Calculated properties

| formula | space group | case | functional | remark | result |
|---|---|---|---|---|---|
| HfZrO4 (hafnium zirconate) | I-4m2, No. 119 | - | GGA-PBEsol | - | shear modulus (Hill average) 43.69 GPa; Young's modulus (Hill average) 121.8 GPa; elastic constant C11 356.1 GPa; elastic constant C12 107.6 GPa; elastic constant C13 145.9 GPa |
| HgTe2Zn | P3m1, No. 156 | - | GGA-PBEsol | without LO-TO splitting | top optical phonon 172 cm-1 |
| K3Nb2O9Ta | Amm2, No. 38 | +4.5% biaxial strain in the (100) plane | GGA-PBEsol | - | volume 13.6 Å³/atom |
| SSe3Sn2 | P3m1, No. 156 | at 4.5 GPa | PBE+D3(BJ) | - | volume 22.4 Å³/atom |